First-principles data

CH₃NCH₂* -> CH₂NCH₂* + H* on δ-Ni₂Si(100) with Ni termination, in the b < a < c setting by rev-vdW-DF2 -> C-H distance in the transition state (breaking bond) 1.54 Å, magnitude of the transition state's imaginary frequency (rigid slab) 839 cm-1, net Bader charge on the adsorbate in the transition state -0.37 e, zero-point correction to the forward barrier -0.19 eV
a-InGaZnO₄, O atom (bonded to 3 Ga and 1 Zn; 3.86 Å from the defect) at interstitial H (charge -1; as a hydroxyl; nearest metals Ga at 2.3 Å, In at 2.4 Å, Ga at 2.4 Å, Ga at 2.6 Å and In at 3.0 Å) by DFT (r2SCAN) (remark: such values missed their lab check; a learned potential made the glass; metals trap two of the electrons, and in HSE06 such forms are almost never as stable as charge +1; includes a lasting rearrangement of the glass) -> quadrupole coupling C_Q of ¹⁷O -3.10 MHz, field-gradient asymmetry η 0.34
Pca2_1 HfO₂ (111) slab in vacuum (5 cation layers), polar axis c, with 2 × (O replaced by 2 F) on each face per 45 Å² cell by one-shot HSE06 on r2SCAN+rVV10 orbitals and geometries (remark: this method missed its lab check; it may have no barrier to the lower form; only metastable; the k-mesh can miss a band edge) -> ionisation energy (from the bulk band edge, polarization's positive face) 8.99 eV, ionisation energy (from the bulk band edge, polarization's negative face) 10.64 eV
gaseous RuCp(CO), name: carbonyl(cyclopentadienyl)ruthenium by ωB97M-V//ωB97X-D3(BJ) (remark: not checked against measurements) -> vertical ionization energy 6.59 eV, adiabatic ionization energy 6.39 eV, vertical electron affinity 0.83 eV, adiabatic electron affinity 1.09 eV, anion vertical detachment energy 1.31 eV
bare Mo(110) versus amorphous SiO2 with 4.1 OH per nm², initial uptake of Mo(C6H6)2 after the inhibitor (dimethylamino)trimethylsilane (100 Pa; a layer with a one-molecule gap in each cell wherever it stays), precursor at 10 Pa by transition-state theory on optB88-vdW//r2SCAN+rVV10 (no better than guessing on published processes) (remark: r2SCAN+rVV10 missed its lab check on sticking probabilities; first steps on ideal surfaces, not a film's selectivity; one patch of a glass that a learned potential made; the slab has a lower form; this approach missed its lab check on selectivity; uptake on Mo(110) may be too high; uptake on SiO2 is rough) -> log10 of the uptake rate on Mo(110) over that on SiO2 (150 °C) 18.2
Pd₅InAs (P4/mmm), r2SCAN structure by LAK -> product ρλ of resistivity and mean free path (constant mean free path, along a) 35.3 ×10⁻¹⁶ Ω m², product ρλ of resistivity and mean free path (constant mean free path, along c) 25.3 ×10⁻¹⁶ Ω m², product ρλ of resistivity and mean free path (constant mean free path, from the conductivity's mean over directions) 31.2 ×10⁻¹⁶ Ω m²
the reaction Ru(EtCp)2(g) + AlH3(N(CH3)3)(g) → RuAl(s) + 2 cyclo[C(CHCH3)CHCHCHCH](g) + N(CH3)3(g) + 5/2 H2(g) by ωB97M-V with measured sublimation enthalpies and rev-vdW-DF2's formation energy of the solid (remark: this method missed its lab check) -> reaction enthalpy at 298 K 1.45 eV
gas-phase reaction Si(vinyl)4 → Si(vinyl)3 + vinyl by a collision-limit estimate on CCSD(T)//PBE0-D3(BJ) (remark: not checked against measurements) -> log10 of an upper bound on the high-pressure rate constant in s⁻¹ (200 °C) -24.9, log10 of an upper bound on the high-pressure rate constant in s⁻¹ (300 °C) -17.1, log10 of an upper bound on the high-pressure rate constant in s⁻¹ (400 °C) -11.7
bixbyite In2O3 (Ia-3), vacancy of In, on the In site with 6 O neighbours at a mean 2.19 Å, net spin 1 μB at charge 0 and 0 μB at charge -1 by DD-r2SCAN (remark: one charge is never the lowest (negative U); the host also self-traps holes; such barriers missed their lab check, and real ones can be far lower) -> Marcus capture barrier (hole capture at charge -1) 0.19 eV
the gas-phase abstraction ScBr3 + SiH3 → ScBr2 + SiH3Br by transition-state theory with Eckart tunneling on ωB97M-V//ωB97X-D3(BJ) (remark: not checked against measurements; in ωB97M-V at 300 °C it's limited by the products' separation, so only an upper bound; overstated, as the saddle lies below the reactants) -> log10 of the rate constant in cm³ molecule⁻¹ s⁻¹ (100 °C, high-pressure limit) -12.3, log10 of the rate constant in cm³ molecule⁻¹ s⁻¹ (200 °C, high-pressure limit) -11.7, log10 of the rate constant in cm³ molecule⁻¹ s⁻¹ (300 °C, high-pressure limit) -11.4, log10 of the rate constant in cm³ molecule⁻¹ s⁻¹ (400 °C, high-pressure limit) -11.3
(111)-oriented CoSi₂ with a bare surface ending in the atomic planes Si, Co, Si, Cl atom (bonded to In, and to Si of the surface; one of 2 alike) of intact adsorbed InCl3, coverage 0.91 per nm² by r2SCAN on r2SCAN+rVV10 geometries (remark: at best metastable, as a reacted form is lower) -> Bader charge of Cl (ground state) -0.70 e, Bader charge of Cl (with the core hole, counting its charge) -0.07 e, adsorbate's gain of Bader electrons with the core hole (which overstates the charge transfer) 0.48
gaseous Ir(PF3)4, name: tetrakis(trifluorophosphine)iridium by binary-encounter-Bethe (BEB) theory on Hartree-Fock orbitals with an ωB97M-V threshold (remark: not checked against measurements; Hartree-Fock's electronic state may differ from DFT's) -> electron-impact ionization rate coefficient (Maxwellian electrons, kT = 2 eV) 3.3e-16 m³/s, electron-impact ionization rate coefficient (Maxwellian electrons, kT = 3 eV) 2.4e-15 m³/s, electron-impact ionization rate coefficient (Maxwellian electrons, kT = 5 eV) 1.7e-14 m³/s, electron-impact ionization rate coefficient (Maxwellian electrons, kT = 10 eV) 1.1e-13 m³/s
baddeleyite (ZrO₂), Cu diffusing interstitially, path: the lowest for long-range travel, charge +2 by DFT (r2SCAN) (remark: not checked against measurements) -> migration barrier 2.97 eV
OH-terminated amorphous SiO₂ (4.1 OH nm⁻²), RuO4 adsorbed on a full inhibitor layer of butanoic acid (bound by nPrCOOH + OH* → C4H7O2* + H2O; 3.4 per nm²), less one molecule per cell,, 1.45 nm² cell by HSE06-D3(BJ)//r2SCAN+rVV10 (remark: not checked against measurements; one patch of a glass that a learned potential made; the slab has a lower form) -> molecular adsorption energy (negative if bound) -0.51 eV
amorphous In-Ga-Zn-O (In:Ga:Zn = 1:3:2), O atom (neighbours Ga at 1.78 Å (which has 4 O), Zn at 1.87 Å (4 O), Zn at 1.96 Å (4 O)), defect-free, quenched sample 3, 1 eV broadening, energy scale calibrated to ZnO's measured peak by r2SCAN with half a core hole (remark: not checked against measurements; a learned potential made the glass) -> peak cross-section of the O K-edge absorption (1st of 4 peaks) 0.77 Mb, peak cross-section of the O K-edge absorption (2nd of 4 peaks) 1.10 Mb, peak cross-section of the O K-edge absorption (3rd of 4 peaks) 0.99 Mb, peak cross-section of the O K-edge absorption (4th of 4 peaks) 0.91 Mb
OH adsorbed on hydroxylated hexagonal La2O3(0001), with 10.0 OH per nm², coverage 0.83 per nm², intact by rev-vdW-DF2//r2SCAN+rVV10 (remark: not checked against measurements; one of several forms of this termination; the surface is metastable, as it has a lower form) -> adsorption energy (negative if bound) -2.01 eV
MoP (P-6m2), free-standing 1.11 nm thick (0001) film, 7 atomic layers, both faces Mo-terminated, with 5.5 H atoms/nm² adsorbed in an ordered layer on the top face by PBEsol on rescaled r2SCAN geometries -> density of states at the Fermi level (per atom of the conductor) 0.934 states/(eV atom)
amorphous hydrogenated silicon carbonitride (a-SiCN:H) containing 21 at.% hydrogen (Si₄₆N₃₂C₂₆H₂₈ model), reaction Si-C + HF → Si-F + H-C of one molecule with one Si-C bond, at one 1.96 Å bond picked for a low transition state, with the attacked Si bonded to 1 N and 3 C, and the leaving C to 4 Si at angles of 85°, 110° and 132° to the bond by r2SCAN+rVV10 (remark: barely checked against measurements; the glass is a bond-switching model; this glass's gap and easiest reactions may be those of defects; probably about 0.2 eV too low, to judge by coupled cluster on molecules) -> transition-state energy (relative to the free gas and the empty glass) 0.17 eV, activation barrier (from the molecule's lowest state beside the bond) 0.96 eV
gas-phase dissociative ionization e⁻ + TiCl2(NMe2) → TiCl(NMe2)⁺ + Cl + 2 e⁻ by B2GP-PLYP-D3(BJ)//ωB97X-D3(BJ) (remark: not checked against measurements) -> thermochemical threshold energy at 0 K 11.56 eV
gas-phase ion-pair formation e⁻ + PhCOOH → C7H5O2⁺ (SMILES [O]C(=O)c1ccccc1) (rearranged) + H⁻ + e⁻, parent molecule: benzoic acid by B2GP-PLYP-D3(BJ)//ωB97X-D3(BJ) (remark: not checked against measurements) -> thermochemical threshold energy at 0 K 11.42 eV
Cu (Fm-3m), intrinsic-type stacking fault on the (111) plane, under 2% compressive biaxial strain in the plane by LDA on r2SCAN geometries (remark: not checked against measurements) -> fault energy 41.4 mJ/m²
180° polarization domain wall on (10-10) in wurtzite-structure ZnS, the zigzag inversion boundary IDB* by r2SCAN+rVV10 (remark: this method missed its lab check) -> expansion across the wall 7 pm
breaking of the Ge-H bond by aqueous HF₂⁻ in germanium modeled as the cluster GeH(GeH₃)₂-H, 3 further explicit waters, etchant at 1 mol/L, direct path with no adduct by r2SCAN-D4/SMD//B3LYP-D4 (remark: this method missed its lab check) -> Gibbs energy of the reactant complex relative to the separated reactants (25 °C) 27.2 kJ/mol, Gibbs energy of the transition state relative to the separated reactants (Ge-F forms, Ge-H breaks and H transfer, 25 °C) 121.2 kJ/mol, Gibbs energy of the product complex relative to the separated reactants (25 °C) 20.9 kJ/mol
rhombohedral GeTe, interstitial Na (Naᵢ), with the pure elements as reservoirs by r2SCAN+rVV10 with HSE06 band edges (remark: a lower state may be missing; not checked against measurements) -> formation energy with Fermi level in mid gap 0.28 eV, most stable charge with Fermi level in mid gap 1 e
NiAs-type NiBi, r2SCAN structure by r2SCAN + SOC + Boltzmann transport with a constant relaxation time (remark: the same calculation in r2SCAN missed its lab check on Hall coefficients for a constant mean free path) -> ordinary weak-field Hall coefficient at 295 K (negative if electron-like) (field along a) -0.595 ×10⁻¹⁰ m³/C, ordinary weak-field Hall coefficient at 295 K (negative if electron-like) (field along c) -2.30 ×10⁻¹⁰ m³/C, ordinary weak-field Hall coefficient at 295 K (negative if electron-like) (averaged over directions) -1.16 ×10⁻¹⁰ m³/C
Se–Sr pair (neutral atoms, isolated), lowest electronic state found, spin-unrestricted by scalar-relativistic MP2 (remark: unlike r2SCAN's) -> net number of unpaired spins (1.2 Å apart) 0.00, net number of unpaired spins (1.3 Å apart) 0.00
amorphous In-Ga-Zn-O (In:Ga:Zn = 2:2:1), O atom (bonded to 1 In, 2 Ga and 1 Zn at 1.87 to 2.23 Å), defect-free, quenched sample 4 by HSE06 on r2SCAN geometries (remark: such values missed their lab check; a learned potential made the glass) -> quadrupole coupling C_Q of ¹⁷O 3.39 MHz
gas-phase dissociative electron attachment e⁻ + SiF2(NEt2) → SiF(NEt2) + F⁻ by CCSD(T)//ωB97X-D3(BJ) (remark: not checked against measurements) -> thermochemical threshold energy at 0 K 1.13 eV
aluminum replacing one silicon atom in the topmost atomic plane of the nickel/silicon-terminated (111) surface of NiSi, axes b < a < c by BEEF-vdW on rescaled rev-vdW-DF2 geometries (remark: the same calculation in rev-vdW-DF2 missed its lab check on pure metals) -> substitution energy (Al taken from solid Al, Si returned to solid Si) -0.13 eV, segregation energy (from the like site 4.9 Å deep, negative if this site is favored) 0.00 eV
β-Si₃N₄(0001) surface with 6.0 NH₂/nm² and 6.0 NH/nm², reaction N-H* + Hf(OMe)4 → N-Hf(OMe)3* + MeOH (first ligand exchange), 1.50 nm² cell by RPBE//r2SCAN+rVV10 (remark: not checked against measurements) -> adsorption energy before reaction (negative if bound) 0.12 eV, reaction energy (from the separated reactants to the separated products) 0.86 eV, reaction energy (from the separated reactants to the separated products, at the best site found) 1.11 eV, reaction energy (from the separated reactants to the adsorbed products, before desorption) 0.67 eV, desorption energy of the gaseous product 0.18 eV
amorphous In-Ga oxide (In:Ga = 3:1), In atom (bonded to 7 O at 2.11 to 2.60 Å), defect-free, quenched sample 1 by DFT (r2SCAN) (remark: such values missed their lab check, which had only other elements; a learned potential made the glass) -> quadrupole coupling C_Q of ¹¹⁵In -159 MHz, field-gradient asymmetry η 0.79
non-crystalline Ga-Zn oxide of metal composition Ga:Zn = 1:1, Zn atom (neighbours O at 2.03, 2.03, 2.03 and 2.18 Å; H at 1.81 Å; nearest metal Ga at 3.03 Å; 1.81 Å from the defect) at interstitial H (charge 0; as H on metal; nearest metals Zn at 1.7 Å, Zn at 1.8 Å, Ga at 3.2 Å, Ga at 3.3 Å and Ga at 3.3 Å) by LAK on r2SCAN geometries (remark: a learned potential made the glass; the structure isn't a minimum in HSE06; this form is never the stable one in HSE06) -> net s spin on the atom (in its PAW sphere) 0.002 electrons, net p spin on the atom (in its PAW sphere) 0.012 electrons, net d spin on the atom (in its PAW sphere) 0.044 electrons